Formula; Space group; Method; Remark; Energy of formation [eV per atom]; measured
CdHg4Se2Te3; C2/m; TPSS; doubtful: it includes the strain energy of another functional's geometry; -0.10; -
rhombohedral GeSb2S4; R3m; revTPSS; doubtful: it includes the strain energy of another functional's geometry; -0.21; -
orthorhombic Na4Ga3Ge; Pmm2; AM05; doubtful: it includes the strain energy of another functional's geometry; 0.02; -
trigonal CaCdZn2O4; P3m1; r2SCAN+rVV10; doubtful: it includes the strain energy of another functional's geometry; -1.84; -
weberite-type La3TaO7; Cmcm; r2SCAN meta-GGA; -; -3.71; -
FeRhAu; P4/nmm; SCAN+rVV10; doubtful: it includes the strain energy of another functional's geometry; -0.05; -
Ir7In; Fm-3m; r2SCAN meta-GGA; -; 0.01; -
monoclinic Mg2CdSe3; C2/m; DFT (PBEsol); -; -0.99; -
trigonal zinc sulfide; P3m1; SG4; doubtful: it includes the strain energy of another functional's geometry; -0.74; ZnS (phase not stated): formation enthalpy -201 kJ/mol (298 K)
SnPt2S2Se4; P-3m1; DFT-LDA; doubtful: it includes the strain energy of another functional's geometry; -0.43; -
PtAu2InBi; P3m1; HSE06 hybrid DFT; -; -0.03; -
tetragonal KInSe2; I-42d; WC; doubtful: it includes the strain energy of another functional's geometry; -0.84; -